Calculated properties

binary-encounter-Bethe (BEB) theory on G0W0 levels//ωB97X-D3(BJ) predicts that gaseous BCl(PH3) (name: chloro(phosphine)boron) (remark: not checked against measurements; a ground state's spin is unsure) has an E(σ_max) for electron-impact ionization of 62 eV. binary-encounter-Bethe (BEB) theory on G0W0 levels//ωB97X-D3(BJ) gives gaseous GaHBr (name: bromohydridogallium) (remark: not checked against measurements) an E(σ_max) for electron-impact ionization of 61 eV. binary-encounter-Bethe (BEB) theory on G0W0 levels//ωB97X-D3(BJ) predicts that gaseous SiCl(NH2)2 (name: diamidochlorosilicon) (remark: not checked against measurements) has an E(σ_max) for electron-impact ionization of 70 eV. binary-encounter-Bethe (BEB) theory on G0W0 levels//ωB97X-D3(BJ) predicts that gaseous CHFBrI (name: bromofluoroiodomethane) (remark: not checked against measurements) has an E(σ_max) for electron-impact ionization of 67 eV. binary-encounter-Bethe (BEB) theory on G0W0 levels//ωB97X-D3(BJ) gives gaseous Mg(OAc)2 (name: bis(acetato)magnesium) (remark: not checked against measurements) an E(σ_max) for electron-impact ionization of 86 eV. binary-encounter-Bethe (BEB) theory on G0W0 levels//ωB97X-D3(BJ) gives gaseous GeCl3(OtBu) (name: (tert-butoxy)trichlorogermane) (remark: not checked against measurements) an E(σ_max) for electron-impact ionization of 73 eV. binary-encounter-Bethe (BEB) theory on G0W0 levels//ωB97X-D3(BJ) predicts that gaseous Al(CF3)Cl2 (name: dichloro(trifluoromethyl)aluminium) (remark: not checked against measurements) has an E(σ_max) for electron-impact ionization of 85 eV. binary-encounter-Bethe (BEB) theory on G0W0 levels//ωB97X-D3(BJ) predicts that gaseous SiH2(OiPr) (name: dihydrido(isopropoxo)silicon) (remark: not checked against measurements) has an E(σ_max) for electron-impact ionization of 72 eV. binary-encounter-Bethe (BEB) theory on G0W0 levels//ωB97X-D3(BJ) gives gaseous CI3 (name: triiodomethyl radical) (remark: not checked against measurements) an E(σ_max) for electron-impact ionization of 54 eV. binary-encounter-Bethe (BEB) theory on G0W0 levels//ωB97X-D3(BJ) gives gaseous NCl2Br (name: bromodichloroamine) (remark: not checked against measurements) an E(σ_max) for electron-impact ionization of 70 eV. binary-encounter-Bethe (BEB) theory on G0W0 levels//ωB97X-D3(BJ) predicts that gaseous Se(CF3) (name: (trifluoromethyl)selenium) (remark: not checked against measurements) has an E(σ_max) for electron-impact ionization of 92 eV. binary-encounter-Bethe (BEB) theory on G0W0 levels//ωB97X-D3(BJ) gives gaseous CBr2I (name: dibromoiodomethyl radical) (remark: not checked against measurements) an E(σ_max) for electron-impact ionization of 60 eV.